compound, system, theory, remark, result
a-InGaZnO (In:Ga:Zn = 4:2:3), "O atom (bonded to 3 In and 1 Zn; 3.09 Å from the defect) at interstitial H (charge -1; as H on metal; nearest metals Zn at 1.6 Å, In at 2.1 Å, In at 2.9 Å, In at 3.0 Å and In at 3.1 Å)", LAK on r²SCAN geometries, such values missed their lab check; a learned potential made the glass; usually not the lowest form at this charge, quadrupole coupling C_Q of ¹⁷O -1.60 MHz
amorphous InGaZnO4 of low density (5.53 g/cm³), "O atom (bonded to 3 Ga; 3.15 Å from the defect) at an O vacancy holding one H (charge +1; as H on metal; the missing O was bonded to 3 Ga and 1 Zn; nearest metals Ga at 2.1 Å, Zn at 2.2 Å, Ga at 2.4 Å, Ga at 2.5 Å and Ga at 3.1 Å)", HSE06 on r²SCAN geometries, such values missed their lab check; a learned potential made the glass; the structure isn't a minimum in HSE06, quadrupole coupling C_Q of ¹⁷O 5.67 MHz
amorphous In-Ga-Zn oxide (In:Ga:Zn = 3:1:1), "O atom (bonded to 2 Ga and 1 Zn; 2.99 Å from the defect) at an O vacancy holding one H (charge -1; as H on metal; the missing O was bonded to 2 In and 2 Zn; nearest metals Zn at 2.0 Å, In at 2.3 Å, In at 2.4 Å, Ga at 2.5 Å and Zn at 2.6 Å)", DFT-r2SCAN, "such values missed their lab check; a learned potential made the glass; it may ionize in a larger cell; metals trap two of the electrons, and in HSE06 such forms are almost never as stable as charge +1", quadrupole coupling C_Q of ¹⁷O 5.72 MHz; field-gradient asymmetry η 0.58
a-InGaZnO (In:Ga:Zn = 2:2:1), "O atom (bonded to 2 In and 2 Ga at 1.88 to 2.45 Å), no defects, quench #6", LAK on r²SCAN geometries, such values missed their lab check; a learned potential made the glass, quadrupole coupling C_Q of ¹⁷O 4.22 MHz
amorphous gallium zinc oxide with an atomic Ga:Zn ratio of 5:1, "O atom (bonded to 3 Ga and 1 Zn; 3.50 Å from the defect) at interstitial H (charge +1; as a hydroxyl; nearest metals Zn at 2.4 Å, Ga at 2.6 Å, Ga at 2.6 Å, Zn at 2.8 Å and Zn at 2.8 Å)", DFT-r2SCAN, such values missed their lab check; a learned potential made the glass, quadrupole coupling C_Q of ¹⁷O 2.37 MHz; field-gradient asymmetry η 0.42
a-InGaZnO (In:Ga:Zn = 2:1:1), "O atom (bonded to 3 In; 3.20 Å from the defect) at interstitial H (charge -1; as H on metal; nearest metals In at 1.8 Å, In at 2.3 Å, Zn at 2.4 Å, Zn at 3.0 Å and Zn at 3.1 Å)", LAK on r²SCAN geometries, such values missed their lab check; a learned potential made the glass; usually not the lowest form at this charge, quadrupole coupling C_Q of ¹⁷O 4.07 MHz
a-InGaZnO (In:Ga:Zn = 2:3:1), "O atom (bonded to 2 In and 1 Ga; 2.52 Å from the defect) at interstitial H (charge +1; as a hydroxyl; nearest metals Ga at 2.4 Å, Zn at 2.8 Å, In at 2.8 Å, In at 3.4 Å and In at 3.5 Å)", DFT-r2SCAN, such values missed their lab check; a learned potential made the glass, quadrupole coupling C_Q of ¹⁷O 3.69 MHz; field-gradient asymmetry η 0.55
a-InGaZnO (In:Ga:Zn = 5:1:3), "O atom (bonded to 3 In and 1 Zn; 2.62 Å from the defect) at an O vacancy holding one H (charge -1; as H on metal; the missing O was bonded to 3 In and 1 Zn; nearest metals In at 1.7 Å, Zn at 2.1 Å, In at 2.5 Å, In at 2.6 Å and In at 3.4 Å)", DFT-r2SCAN, "such values missed their lab check; a learned potential made the glass; it may ionize in a larger cell; metals trap two of the electrons, and in HSE06 such forms are almost never as stable as charge +1", quadrupole coupling C_Q of ¹⁷O 1.99 MHz; field-gradient asymmetry η 0.35
a-InGaZnO (In:Ga:Zn = 3:1:2), "O atom (bonded to 1 In, 1 Ga and 1 Zn at 1.80 to 2.14 Å), no defects, quench #3", LAK on r²SCAN geometries, such values missed their lab check; a learned potential made the glass, quadrupole coupling C_Q of ¹⁷O 4.58 MHz
a-InGaZnO (In:Ga:Zn = 2:1:2), "O atom (bonded to 2 In and 1 Ga; 2.79 Å from the defect) at an O vacancy (charge 0; the missing O was bonded to 1 In and 3 Zn; nearest metals Zn at 1.5 Å, Zn at 1.6 Å, In at 2.0 Å, Zn at 3.1 Å and Ga at 3.6 Å)", DFT-r2SCAN, such values missed their lab check; a learned potential made the glass, quadrupole coupling C_Q of ¹⁷O 5.56 MHz; field-gradient asymmetry η 0.55
amorphous In-Zn oxide (In:Zn = 1:5), "O atom (bonded to 1 In and 3 Zn at 1.96 to 2.13 Å) (the lower in coupling of 2 such), defect-free, quenched sample 2", DFT-r2SCAN, such values missed their lab check; a learned potential made the glass, quadrupole coupling C_Q of ¹⁷O -2.55 MHz; field-gradient asymmetry η 0.31
amorphous indium zinc oxide with an atomic In:Zn ratio of 1:3, "O atom (bonded to 3 Zn; 2.98 Å from the defect) at an O vacancy (charge 0; the missing O was bonded to 4 Zn; nearest metals Zn at 1.5 Å, Zn at 1.9 Å, Zn at 2.2 Å, Zn at 2.3 Å and Zn at 3.3 Å)", LAK on r²SCAN geometries, such values missed their lab check; a learned potential made the glass; includes a lasting rearrangement of the glass, quadrupole coupling C_Q of ¹⁷O -3.49 MHz
a-InGaZnO (In:Ga:Zn = 1:3:6), "O atom (bonded to 1 Ga and 3 Zn; 3.93 Å from the defect) at interstitial H (charge +1; as a hydroxyl; nearest metals Ga at 2.4 Å, Zn at 2.4 Å, Zn at 2.6 Å, Ga at 3.2 Å and Zn at 3.4 Å)", DFT-r2SCAN, such values missed their lab check; a learned potential made the glass, quadrupole coupling C_Q of ¹⁷O -2.42 MHz; field-gradient asymmetry η 0.79
glassy Ga2O3, "O atom (bonded to 4 Ga; 3.16 Å from the defect) at an O vacancy holding one H (charge -1; as H on metal; the missing O was bonded to 3 Ga; nearest metals Ga at 1.7 Å, Ga at 1.9 Å, Ga at 2.3 Å, Ga at 3.4 Å and Ga at 3.6 Å)", HSE06 on r²SCAN geometries, "such values missed their lab check; a learned potential made the glass; metals trap two of the electrons, and in HSE06 such forms are almost never as stable as charge +1", quadrupole coupling C_Q of ¹⁷O -2.64 MHz
a-InGaZnO (In:Ga:Zn = 1:1:2), "O atom (bonded to 2 In, 1 Ga and 1 Zn at 1.93 to 2.30 Å), no defects, quench #5", LAK on r²SCAN geometries, such values missed their lab check; a learned potential made the glass, quadrupole coupling C_Q of ¹⁷O -2.06 MHz
amorphous In-Ga oxide (In:Ga = 1:1), "O atom (bonded to 3 In and 1 Ga; 3.20 Å from the defect) at interstitial H (charge -1; as a hydroxyl; nearest metals In at 2.7 Å, In at 2.7 Å, Ga at 2.9 Å, In at 3.0 Å and In at 3.0 Å)", DFT-r2SCAN, "such values missed their lab check; a learned potential made the glass; metals trap two of the electrons, and in HSE06 such forms are almost never as stable as charge +1", quadrupole coupling C_Q of ¹⁷O 3.19 MHz; field-gradient asymmetry η 0.39
a-InGaZnO (In:Ga:Zn = 5:1:6), "O atom (bonded to 1 In and 2 Ga at 1.85 to 2.17 Å), no defects, quench #3", DFT-r2SCAN, such values missed their lab check; a learned potential made the glass, quadrupole coupling C_Q of ¹⁷O 5.67 MHz; field-gradient asymmetry η 0.17